HSE06@PBE predicts that cotunnite-type zirconia [Pnma] has a calculated band gap of 4.8 eV. As measured, ZrO2 (phase not stated) has a band gap of 5.8 eV (gate oxide).
PBE+D3 gives S substituting for I (site 1 of 2) in 4H-cadmium iodide [P6₃mc] (1 in 16) (remark: doubtful) a net spin moment of the cell of 1 μB.
GGA-PBE predicts that orthorhombic ordered NiGe₀.₅Si₀.₅(010) [Pmn2₁] (16.2 Å film) has a surface energy of 1.6 J/m2.
GGA-PBEsol gives N substituting for O in Ca3SiO [Imma] (12.5% N) a lattice constant a of 6.593 Å, a lattice constant b of 9.327 Å, a lattice constant c of 6.600 Å, a mean distance from the doped site to its 6 nearest neighbours of 2.310 Å and a change in volume per atom of 0.553 %.